DFT results

Task: estimate the HSEsol result for an atomically thin sheet of HISeZr (bilayer, 0° twist, Se atop Zr) (remark: doubtful).
Answer: E_vac − E_CBM 2.41 eV

Task: estimate the rev-vdW-DF2 result for a sheet of Ga2TeSe (two layers, turned 180°, Se over Ga) (remark: doubtful).
Answer: E_vac − E_CBM 4.18 eV

Task: estimate the r2SCAN+D4 result for an atomically thin sheet of gallium selenide (two monolayers stacked with a 180° twist, selenium above deeper-lying selenium).
Answer: E_vac − E_CBM 3.77 eV

Task: estimate the rev-vdW-DF2 result for an atomically thin sheet of At2Pb.
Answer: E_vac − E_CBM 4.00 eV

Task: estimate the r2SCAN+D3(BJ) result for an atomically thin sheet of boron monoselenide (bilayer, 0° twist, Se atop B).
Answer: E_vac − E_CBM 2.99 eV

Q: What does TASK give for an atomically thin sheet of Bi2Pb2S5 (two monolayers stacked with a 180° twist, sulfur above deeper-lying sulfur)?
A: The E_vac − E_CBM is 4.66 eV.

Task: estimate the rev-vdW-DF2 result for an atomically thin sheet of scandium(III) selenide (bilayer, parallel stacking, Se over Se).
Answer: E_vac − E_CBM 5.13 eV

Task: estimate the r2SCAN+D3(BJ) result for an atomically thin sheet of In2SSe (remark: doubtful).
Answer: E_vac − E_CBM 4.21 eV